With PET-OMAD-S (machine-learned potential), we obtain for Hf<sub>2</sub>HgC (space group Cmcm, No. 63) a bulk modulus K of 134 GPa.